magnesium hafnium zirconium oxide (Mg4HfZrO8) (C2/m), constrained to the Mg4HfTiO8 lattice by r2SCAN+rVV10 (remark: doubtful) → directional harmonic mean hole mass ⟨1/mh*⟩⁻¹ 1.801 m_e
GeSb2Te4, sheet by DFT-PBEsol → directional harmonic mean hole mass ⟨1/mh*⟩⁻¹ 0.236 m_e
barium strontium zirconium oxide (BaSrZr2O6) (Fm-3m), 8 GPa by DFT-PBE (remark: doubtful) → directional harmonic mean hole mass ⟨1/mh*⟩⁻¹ 1.249 m_e
TiSiO4 (C2), +1.5% biaxial strain parallel to (100) by DFT-PBE → directional harmonic mean hole mass ⟨1/mh*⟩⁻¹ 1.583 m_e
Hf3ZrS4Se4 (P3m1) by DFT-PBE → directional harmonic mean hole mass ⟨1/mh*⟩⁻¹ 0.295 m_e
K3NaTe2O6 (P-3) by r2SCAN+D4 → directional harmonic mean hole mass ⟨1/mh*⟩⁻¹ 2.041 m_e
TlAgNiF4 (I4mm) by LDA+U → directional harmonic mean hole mass ⟨1/mh*⟩⁻¹ 1.331 m_e, largest local magnetic moment (spin contribution) 1.766 Bohr magnetons
barium hafnium zirconium oxide (Ba2HfZrO6) (Fm-3m), [110] axis strained uniaxially by +1.5% by DFT-PBE (remark: doubtful) → directional harmonic mean hole mass ⟨1/mh*⟩⁻¹ 1.216 m_e
Sr2CdP2 (Ibam) by DFT-PBE → directional harmonic mean hole mass ⟨1/mh*⟩⁻¹ 0.388 m_e
cadmium zinc chloride (Cd2ZnCl6) (P-3m1), [11-20] axis strained uniaxially by +3% by PBE+D3(BJ) (remark: doubtful) → directional harmonic mean hole mass ⟨1/mh*⟩⁻¹ 1.399 m_e
Sc2InGaO6 (P-6m2) by DFT-PBEsol → directional harmonic mean hole mass ⟨1/mh*⟩⁻¹ 1.188 m_e
BN (P-6m2), +3% biaxial strain in the (0001) plane by rev-vdW-DF2 (remark: doubtful) → directional harmonic mean hole mass ⟨1/mh*⟩⁻¹ 0.959 m_e
BiYO2Te (I4mm) by AM05 → directional harmonic mean hole mass ⟨1/mh*⟩⁻¹ 0.374 m_e
sodium copper sulfide (NaCuS) (P4/nmm) by DFT-PBEsol → directional harmonic mean hole mass ⟨1/mh*⟩⁻¹ 0.283 m_e, VRH shear modulus G 28.89 GPa, Young's modulus (Voigt–Reuss–Hill average) 73.74 GPa, C11 110.4 GPa, C12 22.57 GPa
wurtzite Si0.5Ge0.5 (P63mc) by DFT-PBE → directional harmonic mean hole mass ⟨1/mh*⟩⁻¹ 0.150 m_e
Sb2O3 (Fdd2) by DFT-PBEsol → directional harmonic mean hole mass ⟨1/mh*⟩⁻¹ 1.040 m_e